Calculated properties

| compound | system | theory | remark | result |
|---|---|---|---|---|
| a-SiO2 terminated by OSi(CH3)3 (2.1 nm⁻²) and OH (2.1 nm⁻²) | O atom (in C3H6O2; bonded to C, and to Si of the surface) of reacted EtCOOH (turned into C4H9O2 (with CH3 from the slab, on Si)), 0.69 nm⁻² coverage | PBEsol ΔSCF on r²SCAN+rVV10 geometries | its lab check passed, but had no case like this; one small patch, and a learned potential made the glass; the surface is metastable, as it has a lower form; other products may be lower | O 1s binding energy (referenced to the vacuum level of the adsorbate-free surface, calibrated to one measured line) 536.59 eV; O 1s binding energy shift relative to the substrate peak -0.95 eV |
| amine-functionalized monoclinic HfO2(001) bearing 3.8 bridging NH2 and 3.8 bridging OH groups per square nanometer | surface O atom (bonded to 2 Hf, and to Mo of the adsorbate; 0.1 Å below the adsorbate-free surface's top heavy atom) beside intact adsorbed MoF6, 0.95 nm⁻² coverage | r²SCAN ΔSCF on r²SCAN+rVV10 geometries | its lab check passed, but had no case like this; the surface is metastable, as it has a lower form; at best metastable, as a reacted form is lower; less sure, as electrons probably drifted into a level that the hole pulls down | O 1s binding energy (referenced to the vacuum level of the adsorbate-free surface, calibrated to one measured line) 536.01 eV; O 1s binding energy shift relative to the substrate peak 1.30 eV; final-state contribution to the O 1s core-level shift relative to the substrate peak -0.18 eV |